Calculated properties

With transition-state theory with Eckart tunneling on PBE0-D3(BJ)//ωB97X-D3(BJ), we obtain for the gas-phase oxygen transfer Ir(C2H4)(acac) + N2O → IrO(C2H4)(acac) + N2 (acac: acetylacetonate) (remark: the same calculation in ωB97M-V missed its lab check on rates; spin-contaminated; needs a change of spin, so may be far slower; strong spin-orbit coupling is left out; a far lower saddle may exist) a log10 k (k in cm³ molecule⁻¹ s⁻¹, 100 °C, singlet path, high-pressure limit) of -12.5, a log10 k (k in cm³ molecule⁻¹ s⁻¹, 200 °C, singlet path, high-pressure limit) of -12.7, a log10 k (k in cm³ molecule⁻¹ s⁻¹, 300 °C, singlet path, high-pressure limit) of -12.9 and a log10 k (k in cm³ molecule⁻¹ s⁻¹, 400 °C, singlet path, high-pressure limit) of -12.9.
With transition-state theory with Eckart tunneling on r2SCAN-D4//ωB97X-D3(BJ) (ωB97X-V for some structures), we obtain for the gas-phase proton-transfer reaction WH(O)Cl3 + H2 → WH2(O)Cl2 + HCl (remark: the same calculation in ωB97M-V missed its lab check on rates) a log10(k∞/cm³ molecule⁻¹ s⁻¹) at 100 °C of -27.5, a log10(k∞/cm³ molecule⁻¹ s⁻¹) at 200 °C of -24.3, a log10(k∞/cm³ molecule⁻¹ s⁻¹) at 300 °C of -22.1 and a log10(k∞/cm³ molecule⁻¹ s⁻¹) at 400 °C of -20.6.